Calculated properties

When the (100) facet of GaAg2SrSi in I4mm, No. 107 (4.4 Å film) is calculated with SOGGA, the surface energy per unit area is 1.05 J/m^2. When Al3NbTi2 in P-3m1, No. 164 is calculated with SevenNet-l3i5 (machine-learned potential) (remark: without LO-TO splitting), the maximum zone-center phonon frequency (no LO-TO splitting) is 378 cm^-1. We ran DFT-PBEsol on PdCo4Fe5 in P4/m, No. 83 and found that its formation energy from the elements is 0.02 eV per atom. We ran DFT-r2SCAN on γ-ZrH in P42/mmc and found that its near-Fermi-level density of states (DOS, window half-width ≈ 0.4 eV) is 0.497 states/eV per atom. When the (10-10) facet of Mo6Nb in R-3, No. 148 (6.8 Å film) is calculated with HSE12s (remark: doubtful: it includes the strain energy of another functional's geometry), the surface energy per unit area is 3.50 J/m^2. When a neutral vacancy on the Se sublattice (V(Se)) (site 1 of 2) in ZnCd5S2Se4 in P31m, No. 157 (36-atom cell, from the pure elements) is calculated with rMS-RPBEl (remark: doubtful: it includes the strain energy of another functional's geometry), the defect formation energy is 2.46 eV. We ran DFT-r2SCAN on the (10-10) facet of Al3NiTa2 in P63/mmc, No. 194 (13.2 Å film) and found that its near-Fermi-level density of states (DOS, window half-width ≈ 0.2 eV) is 0.526 states/eV per atom. We ran DFT-r2SCAN on the (001) facet of orthorhombic FeYO3 (10.3 Å film) and found that its highest spin moment of any atom is 4.054 Bohr magnetons. When a neutral Ge-on-Ru antisite in Ru4Zn2GaGe in P4/mmm (32-atom cell, from the pure elements) is calculated with MS1 (remark: doubtful: it includes the strain energy of another functional's geometry), the defect formation energy is 0.36 eV. We ran DFT (LDA) on a neutral V interstitial in Ca2VN3 in Cmc21 (36-atom cell) and found that its total spin moment per cell is 1 Bohr magnetons and its highest spin moment of any atom is 0.648 Bohr magnetons. We ran DFT-PBEsol on the (11-20) surface of SrPtTeO6 in P312 (10.5 Å film) and found that its surface energy per unit area is 1.49 J/m^2. When Te-site As (As(Te)) in SnZnCu2Se3Te in Cm, No. 8 (1 in 4) is calculated with r2SCAN+rVV10 (remark: doubtful: it includes the strain energy of another functional's geometry), the substitution energy E_sub is 0.54 eV. When the (001) facet of NiTa in P4/nmm, No. 129 (11.5 Å film) is calculated with DFT-r2SCAN, the electron work function is 4.57 eV. We ran DFT-r2SCAN on Ni6SiS2 in I4mm and found that its formation energy from the elements is -0.40 eV per atom. We ran DFT-r2SCAN on the (10-10) facet of RhIr2 in P-3m1, No. 164 (9.3 Å film) and found that its electron work function is 5.20 eV. When the (010) surface of V3Se4 in C2/m (6.7 Å film) is calculated with DFT-PBEsol (remark: not the ground state; doubtful), the near-Fermi-level density of states (DOS, window half-width ≈ 0.2 eV) is 0.653 states/eV per atom, the spin polarization near the Fermi level is 48.10 % and the highest spin moment of any atom is 1.913 Bohr magnetons. When neutral He in an interstitial position (He(i)) in W2InKO8 in P-3m1, No. 164 (36-atom cell) is calculated with DFT-HSE06, the calculated largest energy gap near the Fermi level is 6.368 eV and the calculated highest occupied to lowest unoccupied eigenvalue gap is 6.368 eV. When neutral H in an interstitial position (H(i)) in NiVSrAs2 in I-4m2, No. 119 (25-atom cell) is calculated with PBEsol+DMFT, the max. long-lived d moment (PM state) is 1.104 Bohr magnetons and the maximum instantaneous local moment of a d shell is 2.159 Bohr magnetons. We ran DFT-HSE06 on the (11-20) facet of Bi3In4Au3 in P3m1, No. 156 (4.4 Å film) (remark: doubtful) and found that its calculated bandgap energy is 0.36 eV. We ran PET-OMat-S (machine-learned potential) on ordered V2Mo0.75W0.25Ni in I4/mmm, No. 139 (remark: doubtful: the cell and its end members may not have kept one structure) and found that its mixing enthalpy with respect to P4/mmm V2MoNi and P4/mmm V2WNi is 0.212 meV per atom. We ran DFT-r2SCAN on the (100) facet of AgScSrTe3 in P21/m, No. 11 (16.2 Å film) and found that its calculated bandgap energy is 0.77 eV. When neutral H in an interstitial position (H(i)) in AuYSi in Pnma, No. 62 (24-atom cell) is calculated with DFT-r2SCAN, the near-Fermi-level density of states (DOS, window half-width ≈ 0.4 eV) is 0.346 states/eV per atom. We ran MGGAC on neutral H in an interstitial position (H(i)) in Pb2LuSbO6 in C2/m, No. 12 (30-atom cell) (remark: doubtful: the cell's symmetry or starting geometry may have kept it from a lower structure) and found that its calculated largest energy gap near the Fermi level is 1.609 eV and its calculated highest occupied to lowest unoccupied eigenvalue gap is 0.560 eV. When vanadium-site Mn (Mn(V)) in MoVTa2C2 in P3m1, No. 156 (1 in 4) is calculated with PET-OMat-S (machine-learned potential), the substitution energy E_sub is 0.85 eV.